First-principles data

* cubic In2Ge2O7: derived from a search for surface states (r2SCAN) semilocal Eg(surface)/Eg(bulk) 84 %